crystal & space group & case & functional & result & measured \\
\hline
In$_{3}$Ti$_{5}$ & No. 193 & neutral nitrogen interstitial (N$_{\mathrm{i}}$), 32-atom cell & DFT (PBEsol) & density of electronic states g(E) within roughly 0.4 eV on either side of the Fermi level 1.127 states/eV per atom & - \\
(001)-oriented B$_{3}$V surface & No. 12 & 16.5 Å film & HSE06 hybrid DFT & density of electronic states g(E) within roughly 0.2 eV on either side of the Fermi level 0.280 states/eV per atom & - \\
SSe$_{3}$Y$_{4}$ & No. 221 & neutral sulfur on the selenium site (S$_{\mathrm{Se}}$), 32-atom cell & DFT (PBEsol) & density of electronic states g(E) within roughly 0.4 eV on either side of the Fermi level 0.484 states/eV per atom & - \\
(11$\bar{2}$0)-oriented copper indium sulfide surface & No. 160 & 7.8 Å film & DFT-LDA & electron affinity (EA) 4.75 eV & CuInS2 (chalcopyrite, I-42d): electron affinity = 4.04 eV \\
pyrite-type magnesium peroxide & - & - & r2SCAN meta-GGA & formation energy per atom -1.94 eV/atom & formation enthalpy = -148.9 kcal/mol, or -2.152 eV/atom (298 K) \\
(110)-oriented AsNaSr surface & No. 216 & 7.6 Å film & DFT (PBEsol) & electron affinity (EA) 2.93 eV & - \\
Cd$_{5}$S$_{4}$Se & No. 166 & - & DFT (PBEsol) & softest optical mode frequency at q = 0 (negative if unstable) 34.19 cm^-1 & - \\
(110)-oriented Ag$_{3}$Al$_{3}$Cu surface & No. 107 & 10.5 Å film & HSE06 hybrid DFT & calculated energy gap 0.00 eV & - \\